Simulation summary

KRbSn2O3 [R-3m, no. 166], -0.8% biaxial strain parallel to (0001) by DFT-LDA => calculated minimum direct band gap 0.781 eV
Nb3CN2 [P-3m1], +2.4% biaxial strain in the (0001) plane by r2SCAN meta-GGA => D(E) averaged from about 0.2 eV below to about 0.2 eV above EF 0.470 states/eV per atom